DFT results

crystal	symmetry	system	theory	remark	highest zone-center phonon frequency [cm-1]
LaSi	Cmcm, #63	at the lattice parameters of YbSi	PBEsol	without LO-TO splitting	419